| compound | symmetry | case | method | remark | result |
|---|---|---|---|---|---|
| copper tin oxide CuSn₃O₄ | Pmm2, #25 | two-dimensional crystal, thickness of 3 layers | PBE+D3(BJ) | - | average DOS within approximately ±0.2 eV of the Fermi level 0.208 states/eV per atom |
| Ni-Cu compound NiCu | C2/m, #12 | (100) slab, 9.9 Å slab | DFT-PBEsol | - | surface energy γ 2.3 J/m^2 |
| molybdenum phosphide MoP₂ | Cmc2₁, #36 | (010) slab, 22.3 Å slab | revPBE | - | average DOS within approximately ±0.2 eV of the Fermi level 0.213 states/eV per atom |
| PtFeGeSi | P2₁, #4 | - | DFT-PBE | doubtful | Voigt–Reuss–Hill shear modulus 41.89 GPa; Young's modulus (Voigt–Reuss–Hill average) 110.1 GPa; Poisson's ratio (Hill) 0.314; polycrystalline longitudinal sound velocity 3.873 km s⁻¹; shear sound speed (polycrystalline) 2.016 km s⁻¹; Debye temperature from elastic constants 277.6 K |
| Ru5Pt | Pmmn | - | DFT (r2SCAN) | - | atomic volume 14 Å^3/atom |
| tantalum niobium carbide Ta₂NbC₃ | Immm, #71 | neutral Nb vacancy, 30-atom supercell, referenced to the pure elements | MACE-MPA-0 (machine-learned potential) | - | defect formation energy 3.7 eV |
| indium gallium nitride InGa₂N₃ | Cm, #8 | - | HSEsol | - | theoretical largest spacing between adjacent energy levels near the Fermi level 1.760 eV; theoretical gap between the highest occupied and lowest unoccupied levels 1.760 eV |
| WTaSSe₃ | P3m1, #156 | neutral W vacancy, 24 atoms per supercell | PBE+D3(BJ) | - | average DOS within approximately ±0.4 eV of the Fermi level 0.661 states/eV per atom |
| Ru-Cu-Al compound RuCuAl | F4̄3m, #216 | (110) slab, 4.0 Å slab | DFT (r2SCAN) | - | surface energy γ 1.4 J/m^2 |
| CoNi2Si6 | Immm | (110) surface, 6.2 Å film | DFT-PBEsol | - | average nearest-neighbor distance 2.274 Å; film thickness t from the outermost nuclear positions 4.375 Å; minimum interatomic distance 2.256 Å |
| gallium aluminum phosphide GaAl₂P₃ | P3m1, #156 | (112̄0) slab, 3.9 Å slab | DFT-PBE | doubtful: it includes the strain energy of another functional's geometry | surface energy γ 0.7 J/m^2 |
| indium aluminum nitride In₅AlN₆ | P31m, #157 | (101̄0) slab, 10.4 Å slab | MACE-MPA-0+D3(BJ) (machine-learned potential) | - | surface energy γ 1.7 J/m^2 |